SOD-zinc(II) oxide was studied in r²SCANh, where its calculated band gap equals 2.25 eV. In the lab, ZnO (P63mc) shows a band gap of 3.37 eV (300 K).